Computed values

aqueous oxidation of the Si-Si bond of SiH3-SiH3 (a cluster model of silicon) by H2O2 with NH3, 3 extra waters included explicitly, relative to the preassociated etchant at 1 M, multistep oxidation path by r2SCAN-D4/SMD//B3LYP-D4 (remark: this method missed its lab check) -> Gibbs energy barrier at 25 °C (largest rise from the reactants or any minimum reached first) 54.3 kJ/mol, log10 of the Eyring rate per bond in s⁻¹ (25 °C, 1 mol/L of preassociated etchant) 3.3
aqueous cleavage of the Si-N bond of SiCl(OH)2-NHSiH3 (a cluster model of nitride with leftover Cl) by OH⁻, 3 additional explicit H₂O, etchant at 1 mol L⁻¹, associative reaction path by ωB97M-V/SMD//B3LYP-D4 (remark: this method missed its lab check; a lower path may exist; ωB97M-V's Si-N barriers are far below those from measured etch rates) -> Gibbs energy barrier at 25 °C (largest rise from the reactants or any minimum reached first) 76.3 kJ/mol, log10 of the Eyring rate per bond in s⁻¹ (25 °C, 1 mol/L of etchant) -0.6, log10 of the second-order Eyring rate constant per bond in L mol⁻¹ s⁻¹ (25 °C, dilute limit) 4.8